With r2SCAN meta-GGA, we obtain for La4In3 (R-3, No. 148) a cell volume per atom of 31.4 Å3/atom.
With PET-MAD-S 1.6 (machine-learned potential), we obtain for Sr3Ca3Sn2Si (P-62c, No. 190) a cell volume per atom of 33.5 Å3/atom.
Calculations on Pd6Cu2Ge (P-62m, No. 189) with r2SCAN meta-GGA yield a cell volume per atom of 14.2 Å3/atom.
Calculations on CaIr4Si2 (P42/mnm) with DFT (PBEsol) yield a cell volume per atom of 15.5 Å3/atom.
Calculations on Mg2Cd2HgTe5 (Imm2) with PET-MAD-S 1.6 (machine-learned potential) yield a cell volume per atom of 34.6 Å3/atom.
Calculations on Sr2HfTiO6 (I4/m) with r2SCAN meta-GGA yield a cell volume per atom of 12.8 Å3/atom.
Calculations on ZrMoGe (Pnma, No. 62) with DFT (PBEsol) yield a cell volume per atom of 17.1 Å3/atom.
With rVV10, we obtain for VS2 (R3m, No. 160) a cell volume per atom of 17.8 Å3/atom.